compound & symmetry & functional & lowest optical phonon frequency at Γ (imaginary shown as negative) [cm-1] \\
\hline
GaIn4CuS8 & F-43m, No. 216 & PET-OMAD-S (machine-learned potential) & 39.54 \\